{"formula": "tetragonal InS (indium(II) sulfide)", "sg": "I4/mmm", "case": "at 1.5 gigapascals", "xc": "PBEsol", "DOS within ~0.2 eV of EF [states/eV per atom]": 0.063}